{"compound": "a single Mg adatom at a B step (with a triangular microfacet) of Al(111)", "method": "transition-state theory on PBEsol with r²SCAN+rVV10's prefactor", "remark": "the same calculation in r2SCAN+rVV10 missed its lab check on barriers; only a scale, as the barrier is under 3 kT", "single-path rate of adatom descent at the step via the hopping mechanism at 400 °C [s⁻¹]": 1.1e+11}
{"compound": "interstitial O defect in the near-interface region of an amorphous HfO2/monolayer MoS2 stack", "system": "0.1 Å into the monolayer MoS2 from interface 2, bonded to 3 Hf at charge +2, bonded to 3 Hf at charge -2", "method": "HSE06+D3(BJ)", "remark": "one site in one model; the defect moves or rebonds away from this site; this method missed its lab check", "isotropic 17O hyperfine splitting constant of the atom bearing the most spin density, in the +1 charge state [MHz]": -72.7}
{"compound": "α-aluminum oxide", "space_group": "R-3c", "system": "Y_Al-C_O associate, charge 0, spin 1, about C1 symmetry, nucleus: Y with 5 O at 2.06 to 2.33 Å and 1 C at 2.35 Å, part of the defect, 2.35 Å from the atom with the most spin", "method": "HSE06 hybrid DFT", "remark": "the isotropic part lacks core polarization", "yttrium-89 principal hyperfine coupling closest to zero [MHz]": -26.6, "intermediate-magnitude principal component of A(⁸⁹Y) [MHz]": -26.9, "⁸⁹Y HFC principal value (largest in magnitude) [MHz]": -41.6}
{"compound": "CuAu-I ordered InGaAs2", "system": "V_As-Si_Ga associate, In and Ga in alternate (001) planes (the real alloy is mostly random), charge 0, Cs symmetry, local vibrational mode: the highest of 3", "method": "r2SCAN meta-GGA", "fraction of the mode's kinetic energy localized on the defect's Si atom": 0.70, "normalized kinetic energy distribution (KED) weight in the mode for a neighboring As atom 2.45 Å away from the defect's Si": 0.19, "proportion of the vibrational mode's kinetic energy carried by an As neighbour 2.48 Å away from the Si of the defect (greater share of 2 such neighbours)": 0.04, "kinetic energy distribution (KED) fraction for the more weakly contributing of 2 As atoms located 2.48 Å from the defect Si": 0.04, "angle between the c axis and the displacement of the defect Si atom [degrees]": 40}
{"compound": "hexagonal ruthenium (Ru)", "space_group": "P6_3/mmc", "system": "substitutional Ti-P pair (both on Ru sites), supercell size: 96 sites", "method": "RPBE on rescaled r²SCAN geometries", "remark": "not checked against measurements; the interaction reaches far, so further shells and periodic images may matter; only an order of magnitude, with no vibrational entropy", "log₁₀ K_pair at 100 °C (dilute-limit equilibrium ratio of pair concentration to the product of isolated-solute concentrations, all per host atom)": 3.5, "log₁₀ K_pair at 400 °C (dilute-limit equilibrium ratio of pair concentration to the product of isolated-solute concentrations, all per host atom)": 2.3}
{"compound": "amorphous In-Zn oxide (In:Zn = 1:3)", "system": "Zn atom (bonded to 4 O; 3.54 Å from the defect) at interstitial H (charge -1; as H on metal; nearest metals Zn at 1.6 Å, In at 1.9 Å, Zn at 2.4 Å, Zn at 3.1 Å and Zn at 3.4 Å)", "method": "r2SCAN meta-GGA", "remark": "not checked against measurements; a learned potential made the glass; usually not the lowest form at this charge; without the cell's charged background, about 0.2 eV higher per unit of positive charge; with the core hole its sign may differ", "Zn 1s binding energy shift in the initial-state approximation, relative to the Zn mean in the pristine film [eV]": 0.26, "defect-induced initial-state shift in the Zn 1s binding energy of the same atom [eV]": 0.08}
{"compound": "cubic indium(III) oxide", "system": "point defect Cd_In, charge 0, spin 1/2, on the In site with 6 O at a mean 2.19 Å, about C2 symmetry, nucleus: In with 6 O at 2.14 to 2.23 Å, 4.33 Å from the atom with the most spin, mean of 2 alike", "method": "PBEsol on HSE06 geometries", "net unpaired spin inside the atomic Voronoi polyhedron [electrons]": -0.001}
{"compound": "4H-silicon carbide", "system": "N_C-C_Si associate, 4H polytype, charge 0, spin 1/2, on the hexagonal site of C and the quasi-cubic site of Si, about Cs symmetry, nucleus: N with 3 Si at 1.77 Å, part of the defect, 2.76 Å from the atom with the most spin", "method": "HSE06 hybrid DFT", "principal component of A(¹⁴N) with the smallest absolute value [MHz]": 7.83, "¹⁴N principal hyperfine coupling constant (middle by magnitude) [MHz]": 7.83, "A(¹⁴N) principal value (largest in magnitude) [MHz]": 11.0, "core-polarization correction to the ¹⁴N Fermi-contact hyperfine coupling [MHz]": -0.78}
{"compound": "bare Mo(110)", "system": "band of the wag of CH2 bonded to C and Ru (the lower in wavenumber of 2 such; one mode per cell) at the reacting site after the step Ru(dmbd)(CO)3 → Ru(dmbd)(CO)2* + CO* (dmbd = 2,3-dimethylbutadiene), 1.1 nm² cell", "method": "rev-vdW-DF2", "remark": "such values missed their lab check in r2SCAN+rVV10; the product may have lower forms", "ω_harm [cm⁻¹]": 871}
{"compound": "amorphous In-Ga-Zn oxide (In:Ga:Zn = 1:2:1)", "system": "O atom (neighbours Ga at 1.87 Å (which has 4 O), Ga at 1.92 Å (3 O), Zn at 2.02 Å (4 O), In at 2.31 Å (6 O); 3.04 Å from the defect) at interstitial H (charge -1; as H on metal; nearest metals Ga at 1.5 Å, Zn at 2.3 Å, Ga at 3.1 Å, Ga at 3.2 Å and Ga at 3.2 Å)", "method": "LAK ΔSCF on r²SCAN geometries", "remark": "not checked against measurements; a learned potential made the glass; usually not the lowest form at this charge; without the cell's charged background, about 0.2 eV higher per unit of positive charge", "ΔBE(O 1s) relative to the O mean in the defect-free film [eV]": 0.76}
{"compound": "formation of OsO3(SiH2ClO)Cl from OsO4 and SiH2Cl2 via gas-phase addition", "method": "transition-state theory with Eckart tunneling on ωB97M-V//ωB97X-D3(BJ)", "remark": "not checked against measurements; may be far slower at low pressure", "log₁₀[k_∞(100 °C)/(cm³ molec⁻¹ s⁻¹)]": -29.8, "log₁₀[k_∞(200 °C)/(cm³ molec⁻¹ s⁻¹)]": -26.5, "log₁₀[k_∞(300 °C)/(cm³ molec⁻¹ s⁻¹)]": -24.3, "log₁₀[k_∞(400 °C)/(cm³ molec⁻¹ s⁻¹)]": -22.7}
{"compound": "the gas-phase dissociative electron attachment e⁻ + Fe(OAc)3 → Fe(OAc)2⁻ (rearranged) + OAc", "method": "r²SCAN-D4//ωB97X-D3(BJ)", "remark": "not checked against measurements", "thermodynamic threshold energy at 0 K [eV]": 2.19}